Simulation summary

With PET-MAD-S 1.6+D3(BJ) (machine-learned potential), we obtain for rock-salt BaTe [Fm-3m] an average κ_L at room temperature of 9.134 W/(m K) and a Tr(κ_L)/3 at room temperature with zero isotopic mass variance of 9.403 W/(m K).

Calculations on ordered AgInZrTe0.5Se2.5 [Pm, monoclinic] with MGGAC yield a conduction-band effective mass of 1.16 mₑ.

Calculations on RhNi3Zn4 [P4/mmm] with PET-OMat-S (machine-learned potential) yield a lowest ω_opt(Γ) (< 0 if imaginary) of 65.46 cm^-1.

Calculations on HfSnPtSeS5 [P1, triclinic] with vdW-DF-cx (remark: doubtful) yield a conduction-band effective mass of 0.88 mₑ.

Calculations on Ni2PdSn [P63/mmc, hexagonal] with LAK yield an enthalpy of formation of 0.00 eV/atom.

Calculations on Nb2W3Mo4 [P-3m1, trigonal] (+1% biaxial strain in the (0001) plane) with PBEsol yield a lowest ω_opt(Γ) (< 0 if imaginary) of 117.9 cm^-1.

With SevenNet-0+D3(BJ) (machine-learned potential), we obtain for Na3YP2O8 [C2/m, monoclinic] an enthalpy of formation of -2.66 eV/atom.

Calculations on TiPdIn [Cmcm, orthorhombic] with MACE-MPA-0 (machine-learned potential) yield a lowest ω_opt(Γ) (< 0 if imaginary) of 88.43 cm^-1.

With PET-OMAD-S (machine-learned potential), we obtain for half-Heusler TiIrSb a bulk modulus B of 178 GPa.

With HSE06, we obtain for Ba2CaCl6 [P-62m, hexagonal] an enthalpy of formation of -2.64 eV/atom.

Calculations on La6MoSe12 [R-3, rhombohedral] with M06-SX yield a calculated direct gap E_g,dir of 0.925 eV.

With LDA, we obtain for YHfN2 [R-3m, rhombohedral] a volume of 12.3 Å³/atom.